Computed values

CuIn2Si2N5 (P21) | r2SCAN+rVV10 | atomic volume 11.6 Å³/atom
L21 Ru2FeSn | r²SCAN | K_0 219 GPa
H6B8O15 (Pc) | r2SCAN+rVV10 | formation enthalpy -2.10 eV/atom
BaFe2TeO6 (Cmc21) | r²SCAN | modulus of rigidity (G) 48 GPa | elastic modulus (E) 123 GPa
ZrCoPdIn (F-43m) | r²SCAN | total magnetic moment per atom 0.00 μB per atom
Be(NO3)F (R32) | HSE06 | calculated minimum direct band gap 5.85 eV
AgAuIn3AsTe4 (C2) | HSE06 | calculated VBM–CBM gap 0.95 eV
IrMoO6 (R-3) | r2SCAN+U | stabilization energy of the most stable spin configuration found, collinear or not, relative to the trial's own configuration 0.0 meV per magnetic atom | noncollinear stabilization energy with the crystal structure held fixed 0.0 meV per magnetic atom | energy lowering from the most stable collinear to a non-collinear spin structure 0.0 meV per magnetic atom | energy lowering from the most stable planar or collinear to a non-coplanar spin structure 0.0 meV per magnetic atom | ΔE = E(FM) − E(lowest order, noncollinear included) 59 meV per magnetic atom | net magnetization μ₀M with unconstrained spin directions 0.00 T
Co3In3P4 (P1), no spin | r2SCAN+rVV10 | atomic volume 17.2 Å³/atom
PdZrO3 (P-1) | r²SCAN | formation enthalpy -2.26 eV/atom
Sm2Co2Si2B (C2/m) | r²SCAN | D_calc 7.08 g/cm^3 | formation energy with respect to competing phases 29 meV atom⁻¹ | total DOS at the Fermi energy 0.42 per eV per atom
Ge3MoN3 (P-6m2) | r²SCAN | total magnetic moment per atom 0.00 μB per atom
SbAs3Te6 (P21/m), (10-3) facet | r2SCAN+rVV10 | surface energy per unit area 0.21 J/m²
Fe2Rh3Si (P4/nmm) | r²SCAN | D_calc 9.48 g/cm^3 | formation energy with respect to competing phases 32 meV atom⁻¹ | cohesive energy 5.51 eV/atom | total DOS at the Fermi energy 0.40 per eV per atom
Cu4VO4 (P21/c) | r2SCAN+U (remark: the magnetic order is undecided) | maximum local magnetic moment 0.85 μB | magnetization 0.11 T | ferromagnetic stabilization energy relative to the lowest competing magnetic order 1 meV per magnetic atom
ordered ReBr0.5Cl3.5 (P2/c) | r2SCAN+rVV10 | elastic modulus (E) 29 GPa
La2YRhO6 (P21) | r²SCAN | total magnetic moment per atom 0.00 μB per atom
Zr5Co5Bi3 (R3m) | r²SCAN | atomic volume 19.0 Å³/atom
Si(CN2)2 (Pn-3m) | r2SCAN+rVV10 | atomic volume 20.9 Å³/atom
Au2TiSi (Pnma) | r²SCAN | formation enthalpy -0.25 eV/atom
Li13Mn17O40 (P-1) | r2SCAN+U (remark: not an altermagnet) | spin polarisation of the current along its most favourable direction 0.00 % | largest altermagnetic splitting between spin-up and spin-down bands 0.00 eV | average altermagnetic (AM) splitting of opposite-spin bands 0.000 eV
La3RhS6 (Pmc21), no spin | r2SCAN+rVV10 | atomic volume 22.1 Å³/atom
MgMn3Ni4 (P4/mmm) | r²SCAN (remark: the magnetic order is undecided) | maximum local magnetic moment 3.73 μB | magnetization 0.00 T | modulus of the electron spin polarization P(E_F) 0.00 % | ferromagnetic stabilization energy relative to the lowest competing magnetic order -3 meV per magnetic atom
AuCrF3 (P1) | r2SCAN+U | formation enthalpy -2.37 eV/atom
Ba5Zr2P3 (P-6m2) | r²SCAN | atomic volume 43.7 Å³/atom
Mg2Al2C2S (R-3m) | r2SCAN+rVV10 | D_calc 2.92 g/cm^3 | formation energy with respect to competing phases 39 meV atom⁻¹ | cohesive energy 4.82 eV/atom
Cs2RbAg3Bi2 (R-3m) | r²SCAN | D_calc 5.93 g/cm^3 | formation energy with respect to competing phases 27 meV atom⁻¹ | cohesive energy 2.23 eV/atom
HfFeGa (P-62m) | r²SCAN | total magnetic moment per atom 0.82 μB per atom
Mn2HfF12 (R-3) | r2SCAN+U (remark: the magnetic order is undecided) | maximum local magnetic moment 2.35 μB | magnetization 0.33 T | ferromagnetic stabilization energy relative to the lowest competing magnetic order 0.0 meV per magnetic atom
MoSe (Pmm2) | PET-MAD, harmonic, on a structure that the potential relaxed and DFT didn't | frequency of the softest zone-centre optic mode with a machine-learning interatomic potential (negative when imaginary) 2 cm^-1 | MLIP highest zone-center phonon frequency without the non-analytical correction 351 cm^-1 | lowest phonon frequency at cell-doubling wavevectors from a machine-learning potential (negative if imaginary) -40 cm^-1 | MLIP minimum phonon frequency ω_min (negative if imaginary, otherwise 0) -40 cm^-1 | phonon ω_max (MLIP) 351 cm^-1
AlB2-type ThNi2 | r²SCAN | D_calc 10.68 g/cm^3 | formation energy with respect to competing phases 36 meV atom⁻¹ | cohesive energy 5.45 eV/atom | total DOS at the Fermi energy 1.08 per eV per atom
GaHf3N5 (C2/m) | r²SCAN | D_calc 10.01 g/cm^3 | cohesive energy 6.62 eV/atom